| Formula | Space group | Case | Method | Compression modulus [GPa] |
|---|---|---|---|---|
| L12 Fe3Pt | Pm-3m | - | PET-OMat-S (machine-learned potential) | 133 |
| Ag2MgSnSTe3 | Cc, No. 9 | using the Ag2CdSnSTe3 cell parameters | PET-OMAD-S (machine-learned potential) | 39 |
| CsBiTe2 | R3m, No. 160 | - | DFT (LDA) | 30 |
| Sr2MgSe3 | Immm | - | PET-OMat-S (machine-learned potential) | 44 |